Calculated properties

DFT (r2SCAN) gives GaAu₄Sr₂Ge₃ (space group P4̄m2, No. 115) an interband ε2 (3 eV) of 9.2 and an interband ε2 (5 eV) of 6.6.

DFT (r2SCAN) predicts that Ni₃CoNb₂ (space group P6₃/mmc, No. 194) has an interband ε2 (0.5 eV) of 119, an interband ε2 (0.75 eV) of 81, an interband ε2 (1 eV) of 61, an interband ε2 (1.25 eV) of 58, an interband ε2 (1.5 eV) of 43 and an interband ε2 (2 eV) of 29.